Calculated properties

Q: What does HSE06@PBE give for the (112̄0) facet of rhombohedral Zn₂STe (R3m, no. 160) (4.0 Å film)?
A: The computed E_g is 3.60 eV.
In experiments on bulk ZnS0.5Te0.5 (alloy), the band gap is 2.36 eV.

Task: estimate the r²SCAN result for the (001) facet of monoclinic LaTaO₄ (P2₁/c, no. 14) (7.6 Å film).
Answer: computed E_g 4.53 eV

Q: What does GGA-PBEsol give for cubic Cs₂PtF₆ (Fm3̄m, no. 225)?
A: The computed E_g is 2.80 eV.

Task: estimate the WC result for the (100) facet of tetragonal LaOCl (8.3 Å film).
Answer: computed E_g 4.28 eV

Q: What does GLLB-SC give for the (010) surface of Ga2AlPAs2 (Imm2) (12.0 Å film)?
A: The computed E_g is 1.92 eV.

Q: What does r²SCAN give for the (110) facet of orthorhombic tridymite (SiO₂) (C222₁, no. 20) (13.2 Å film)?
A: The computed E_g is 2.42 eV.
Experiment gives bulk SiO2 (phase not stated) a band gap of 9.0 eV (300 K).

Q: What does HSEsol give for the (112̄0) facet of trigonal Y₃C₂I (P3̄m1, no. 164) (3.7 Å film)?
A: The computed E_g is 0.37 eV.

Q: What does r²SCAN give for the (010) facet of rhombohedral Sn₄GeS₃Te₂ (R3m, no. 160) (4.2 Å film)?
A: The computed E_g is 1.33 eV.

Task: estimate the LDA (VWN) result for orthorhombic SnGeSe₂ (Pmc2₁, no. 26).
Answer: computed E_g 0.55 eV

Task: estimate the GGA-PBE result for a (001) film of In (about 13 Å thick).
Answer: computed E_g 0.00 eV

Q: What does HSE06@PBE give for a two-dimensional crystal of rhombohedral InGaS₂ (R3m, no. 160) (3 layers)?
A: The computed E_g is 1.92 eV.

Task: estimate the r²SCAN+rVV10 result for tetragonal GeSiO₄ (I4₁md, no. 109).
Answer: computed E_g 4.07 eV